DFT results

## clean Cu(111), reaction Hf(NMe2)4 → C8H23HfN4* + H* (by C-H scission; Hf(NMe2)4 = tetrakis(dimethylamido)hafnium) at a full inhibitor layer of isopropanol (bound by iPrOH → C3H7O* + ½ H2; 3.4 per nm²), 1.48 nm² periodic slab model
r2SCAN+rVV10 results
Bader net atomic charge of the reacting Cu at the saddle point: 0.09 e
Bader net atomic charge of the reacting C at the saddle point: 0.51 e
Bader net atomic charge of the reacting H at the saddle point: -0.24 e

## clean Ru(0001), reaction Cu(dmap)2 → Cu(dmap)* + dmap* (Cu(dmap)2 = bis(1-dimethylamino-2-propoxo)copper), 1.57 nm² periodic slab model
r2SCAN+rVV10 results
Bader net atomic charge of the reacting Cu at the saddle point: 0.60 e
Bader net atomic charge of the reacting O at the saddle point: -1.10 e
Bader net atomic charge of the reacting N at the saddle point: -1.04 e